DFT results

| formula | theory | Si-C distance in the transition state (breaking bond) [Å] | magnitude of the transition state's imaginary frequency (rigid slab) [cm-1] | net Bader charge on the adsorbate in the transition state [e] | zero-point correction to the forward barrier [eV] |
|---|---|---|---|---|---|
| reaction cyclo[CH(SiH3)CHCHCHCH]* → (Cp)* + SiH3* on Sc/Si-terminated ScSi(010) (axes c < a < b) | rev-vdW-DF2 | 2.48 | 163 | -1.23 | -0.02 |
| reaction Si(CH3)2(N(C(CH3)(NCH3))(CH3))* → Si(CH3)(N(C(CH3)(NCH3))(CH3))* + CH3* on Cu(111) | rev-vdW-DF2 | 2.90 | 105 | -0.10 | -0.06 |
| elementary step cyclo[CH(SiCl)CHCHCHCH]* → C5H5* + SiCl* on C49-TiSi2(021) (Si termination, cell axes a < c < b) | rev-vdW-DF2 | 2.43 | 132 | -0.56 | -0.04 |
| decomposition of adsorbed SiCl(CH3)2 to adsorbed SiClCH3 and adsorbed CH3 on the Ru(0001) surface | rev-vdW-DF2 | 2.21 | 172 | 0.09 | -0.04 |
| formation of C5H5* and SiI* from cyclo[CH(SiI)CHCHCHCH]* on PtSi(011) with Si termination (lattice constants b < a < c) | rev-vdW-DF2 | 3.29 | 61 | -0.24 | -0.04 |
| reaction cyclo[CH(Si)CHCHCHCH]* → (Cp)* + Si* on Si-terminated tetragonal MoSi2(112) | rev-vdW-DF2 | 2.36 | 84 | -0.51 | -0.04 |
| cleavage of adsorbed cyclo[CH(SiI)CHCHCHCH] into adsorbed cyclopentadienyl and adsorbed SiI on the mixed Co/Si-terminated CoSi(100) surface | rev-vdW-DF2 | 2.45 | 176 | -0.37 | -0.06 |
| the reaction cyclo[CH(SiI3)CHCHCHCH]* → (Cp)* + SiI3* on Si-terminated Mo3Si(110) | rev-vdW-DF2 | 2.53 | 139 | -0.82 | -0.06 |